With r2SCAN+rVV10, we obtain for PtC8H12S4 (P-1) an electron effective mass of 2.50 m_e.
With r²SCAN, we obtain for Hf2Ru3Sn (P4/mmm) a reflectance (450 nm) of 50 %, a reflectance (550 nm) of 46 %, a reflectance (633 nm) of 48 % and a reflectance (650 nm) of 49 %.
With r2SCAN+rVV10, we obtain for CsCeAgSe3 (P2_1/m) a distance to the next valence band of 0.33 eV.
Calculations on BaCaNi4Si2 (P-6m2) with r²SCAN yield a formation energy of -0.5 eV/atom.
With r²SCAN, we obtain for ordered NiGa0.25Al0.75 (R3) a states at the Fermi level per eV per atom of its element (Ni 3d) of 0.33, a states at the Fermi level per eV per atom of its element (Ga 4s) of 0.030, a states at the Fermi level per eV per atom of its element (Ga 4p) of 0.20 and a states at the Fermi level per eV per atom of its element (Al 3p) of 0.19.
Calculations on C16H12Cl3NO3 (P-1) with r2SCAN+rVV10 yield a formation energy of -0.1 eV/atom.
With r²SCAN, we obtain for ZrNiPdAl5 (I4mm) a states at the Fermi level of 0.22 per eV per atom.
Calculations on K2AgCdBr5 (Cmc2_1) with r2SCAN+rVV10 yield an electron mass (along a) of 0.34 m_e, an electron mass (along c) of 0.35 m_e and an electron mass (along b) of 0.46 m_e.
With HSE06, we obtain for LiUCl5 (C2/c) a sizes of the largest moments within atomic spheres (U) of 1.87 μB.
Calculations on BaAuSn2Ge (I4mm) with r²SCAN yield an electrons per atom (filled shells, Ba 5p) of 6.0, a band centre from the Fermi level (filled shells, Ba 5p) of -14.19 eV, an electrons per atom (filled shells, Au 5d) of 9.6, a band centre from the Fermi level (filled shells, Au 5d) of -5.27 eV, an electrons per atom (filled shells, Sn 5s) of 1.6 and a band centre from the Fermi level (filled shells, Sn 5s) of -7.17 eV.
Calculations on La2Pd12Sb7 (P-3) with r²SCAN yield a resistivity times mean free path along worst axis of 46.9 ×10⁻¹⁶ Ω m².
Calculations on ScZrFeGe2 (C2/m) with r²SCAN yield a log moment slope with log volume of 1.12 and a hydrostatic bulk modulus of 119 GPa.
With r²SCAN, we obtain for ordered Hf0.5Zr0.5Ni2 (F-43m) a reflectance (450 nm) of 51 %, a reflectance (550 nm) of 63 %, a reflectance (633 nm) of 69 % and a reflectance (650 nm) of 69 %.
Calculations on HoO(NO3) (Pcca) with HSE06 (remark: 4f levels left out) yield a calculated least direct gap of 4.54 eV.
With r²SCAN, we obtain for CaYAuSe3 (Pnma) an energy above hull of 68 meV/atom, a cohesive energy of 4.51 eV/atom, a density of 6.32 g/cm³ and a formation energy with spin-orbit coupling of -1.642 eV/atom.
With r2SCAN+rVV10, we obtain for C7H14N4O3 (P-1) a nearest neighbours (H–O) of 0.97 Å, a nearest neighbours (H–N) of 1.01 Å, a nearest neighbours (C–H) of 1.08 Å, a nearest neighbours (C–O) of 1.25 Å and a nearest neighbours (C–N) of 1.33 Å.
With r²SCAN, we obtain for Li2CaSnS4 (I-42m) an electron effective mass of 0.80 m_e.
Calculations on Mn2NiGaN (P4/mmm) with r²SCAN yield a bulk modulus of 145 GPa.
With HSE06, we obtain for PbCrPa2O8 (Cmmm) a calculated least direct gap of 0.79 eV and a calculated band gap with spin-orbit coupling of 0.71 eV.
Calculations on CsCaMnCl5 (C2/c) with r2SCAN+U+rVV10 yield a magnetisation of 0.23 T.
With r2SCAN + SOC, we obtain for K2TlBiCl6 (R3) a valence spin splitting of 0.00 meV, a valence spin splitting coefficient α of 0.15 eV Å, a conduction spin splitting of 98 meV and a conduction spin splitting coefficient α of 0.75 eV Å.
Calculations on CsK2OsBr8 (P2/m) with r2SCAN+rVV10 yield an electrons per atom (filled shells, Br 4p) of 5.4 and a band centre from the Fermi level (filled shells, Br 4p) of -2.62 eV.
With r2SCAN+rVV10, we obtain for Rb14Ba2O9 (P-3) an electron mass (in the ab plane) of 0.42 m_e and an electron mass (along c) of 0.43 m_e.
Calculations on fluorite-type LuH2 with r²SCAN yield an absorption of a small sphere in water (400 to 700 nm) of 6.3 μm²/μm³ and an absorption of a small sphere in water (700 to 1350 nm) of 34 μm²/μm³.
Calculations on Ti6PdGaN2 (Fm-3m) with r²SCAN yield an interband ε2 (0.5 eV) of 48, an interband ε2 (0.75 eV) of 35, an interband ε2 (1 eV) of 24, an interband ε2 (1.25 eV) of 21, an interband ε2 (1.5 eV) of 22 and an interband ε2 (2 eV) of 27.
Calculations on Ca2MgIn8 (P4/mmm) with r²SCAN yield a bulk modulus of 41 GPa.
Calculations on DyMn6Ge6 (P6/mmm) with r²SCAN yield a net moment without 4f moments of 0.00 μB per formula unit.
With r2SCAN+rVV10 shifted to the HSE06 gap, we obtain for K2PbBeBr6 (R3) a refractive index at long wavelengths of 1.78, an electronic permittivity of 3.16, a refractive index at 589 nm of 1.83, a birefringence at long wavelengths of 0.062, a birefringence at 589 nm of 0.068 and a Abbe number of 23.
Calculations on SrCuTeF (P4/nmm) with r²SCAN yield a field gradient Vzz (Sr) of 2.62 ×10²¹ V/m², a field gradient's asymmetry (Sr) of 0.00, a quadrupole coupling size (Sr) of 19.3 MHz, a highest NQR line (Sr) of 3.22 MHz, a field gradient Vzz (Cu) of -0.44 ×10²¹ V/m² and a field gradient's asymmetry (Cu) of 0.00.
Calculations on La2Rh4In3 (Cmce) with r²SCAN yield an absorption of a small sphere in water (400 to 700 nm) of 16 μm²/μm³ and an absorption of a small sphere in water (700 to 1350 nm) of 5.3 μm²/μm³.
With r²SCAN, we obtain for TiNi2B4 (Immm) a unscreened plasma energy of free electrons of 3.24 eV, a least unscreened plasma energy over polarisations of 2.76 eV, a lowest plasmon of 22.55 eV, a plasmonic quality −ε1/ε2 at 633 nm of 0.15, a sunlight absorbed by an opaque piece of 45 % and a daylight through a 10 nm film of 24 %.
With r²SCAN, we obtain for MgIr4Zn2Ge (P4/mmm) a volume of 14 Å³/atom.